DFT results

With r²SCAN, we obtain for Ti₂TaW₃ (space group #156) (+1.6% (0001) biaxial strain) a strain perpendicular to the (0001) plane of -1.556 %.
Calculations on Sb2S3 (space group R-3m) (-0.5% biaxial strain in the (0001) plane) with PBE+D3(BJ) yield a strain perpendicular to the (0001) plane of 0.505 %.
Calculations on Sn4CuAu3 (space group P-3m1) (+2% biaxial strain in the (0001) plane) with GGA-PBE yield a strain perpendicular to the (0001) plane of -1.138 %.
Calculations on Ni₃Sb (space group #194) (+1.5% (0001) biaxial strain) with GGA-PBEsol yield a strain perpendicular to the (0001) plane of -1.424 %.
With r²SCAN, we obtain for YLuO3 (space group P3m1) (-2% biaxial strain in the (0001) plane) a strain perpendicular to the (0001) plane of 2.233 %.
With GGA-PBEsol, we obtain for TiSiC₂ (space group #156) (+2% (0001) biaxial strain) a strain perpendicular to the (0001) plane of -1.236 %.
With GGA-PBE, we obtain for KPd₂O₃ (space group #166) (+0.5% (0001) biaxial strain) a strain perpendicular to the (0001) plane of -0.349 %.
Calculations on GeSb₂Se₄ (space group #166) (+0.75% (0001) biaxial strain) with GGA-PBEsol yield a strain perpendicular to the (0001) plane of -1.169 %.
With r²SCAN, we obtain for ordered PbGe₂.₅Si₂.₅ (space group #156) (-1.6% (0001) biaxial strain) a strain perpendicular to the (0001) plane of 0.926 %.
With PBE+D3(BJ), we obtain for W₃TaS₄Se₄ (space group #156) (+0.8% (0001) biaxial strain) a strain perpendicular to the (0001) plane of -0.254 %.
Calculations on Mo₃VTe₈ (space group #187) (+1.5% (0001) biaxial strain) with rev-vdW-DF2 yield a strain perpendicular to the (0001) plane of -1.173 %.
With GGA-PBE, we obtain for MgCdSiGeO6 (space group R3) (+2.25% biaxial strain in the (0001) plane) a strain perpendicular to the (0001) plane of -1.288 %.